formula, system, theory, remark, result
Pca2₁ Hf₀.₅Zr₀.₅O₂ with Y on 6.25% and Ta on 6.25% of the cation sites, "(001) film at -2% biaxial strain, one quasi-random Hf14Zr14Y2Ta2O64 cell, uniform polarization reversal with the polar and spacer layers swapping roles", DFT (LDA), not checked against measurements, "energy barrier to polarisation reversal, ΔE_b 47.5 meV per formula unit; relative energy of the reversed state (initial state = 0, dopants not redistributed) -2.2 meV per formula unit; half of the polarisation reversal 2P_s along the c-axis 61.1 μC/cm²"
polar orthorhombic (Pca21) ZrO2 with Si on 3.12% of the cation sites and Ce on 3.12% of the cation sites, "stress-free, one quasi-random Zr30SiCeO64 cell, uniform polarization reversal with oxygen crossing the cation planes, through Pbcm", DFT-r2SCAN, not checked against measurements, "energy barrier to polarisation reversal, ΔE_b 148.6 meV per formula unit; relative energy of the reversed state (initial state = 0, dopants not redistributed) -0.1 meV per formula unit; half of the polarisation reversal 2P_s along the c-axis 75.4 μC/cm²"
polar orthorhombic (Pca21) HfO₂ with Nd on 6.25% of the cation sites and compensating vacancies on 1.56% of the O sites, "(001) film at 0% biaxial strain, one quasi-random Hf30Nd2O63 cell, uniform polarization reversal with the polar and spacer layers swapping roles", DFT (LDA), not checked against measurements, "energy barrier to polarisation reversal, ΔE_b 58.7 meV per formula unit; relative energy of the reversed state (initial state = 0, dopants not redistributed) 25.3 meV per formula unit; half of the polarisation reversal 2P_s along the c-axis 50.7 μC/cm²"
polar orthorhombic (Pca21) ZrO₂ with Tb on 6.25% of the cation sites and compensating vacancies on 1.56% of the O sites, "stress-free, one quasi-random Zr30Tb2O63 cell, uniform polarization reversal with the polar and spacer layers swapping roles", HSE06 on r2SCAN+rVV10 geometries, not checked against measurements, "energy barrier to polarisation reversal, ΔE_b 20.5 meV per formula unit"
Pca2₁ ZrO₂ with Ba on 6.25% and Nb on 12.5% of the cation sites, "stress-free, one quasi-random Zr26Nb4Ba2O64 cell, lowest unconstrained path found for polarization reversal in 32 formula units", DFT (LDA), not checked against measurements, "energy barrier to polarisation reversal, ΔE_b 8.8 meV per formula unit"
polar orthorhombic (Pca21) HfO2 with La on 6.25% of the cation sites and compensating vacancies on 1.56% of the O sites, "(111) film at +2% biaxial strain, one quasi-random Hf30La2O63 cell, uniform polarization reversal with oxygen crossing the cation planes, through Pbcm", DFT-PBEsol, not checked against measurements, "energy barrier to polarisation reversal, ΔE_b 159.8 meV per formula unit; relative energy of the reversed state (initial state = 0, dopants not redistributed) -0.3 meV per formula unit; half of the polarisation reversal 2P_s along the c-axis 70.0 μC/cm²"
polar Pca2₁ orthorhombic ZrO₂, "(011) film at 0% biaxial strain, uniform polarization reversal with oxygen crossing the cation planes, through Pbcm", DFT-r2SCAN, not checked against measurements, "energy barrier to polarisation reversal, ΔE_b 144.7 meV per formula unit; half of the polarisation reversal 2P_s along the c-axis 67.8 μC/cm²"
"calcium- and titanium-codoped wurtzite AlN, with 16.7% and 16.7% of cation sites occupied, respectively", "(0001) film at -3% biaxial strain, one quasi-random Al32Ca8Ti8N48 cell, uniform polarization reversal through the layered hexagonal structure", DFT (LDA), not checked against measurements, "energy barrier to polarisation reversal, ΔE_b 511.1 meV per formula unit; relative energy of the reversed state (initial state = 0, dopants not redistributed) -6.2 meV per formula unit; half of the polarisation reversal 2P_s along the c-axis 135.7 μC/cm²"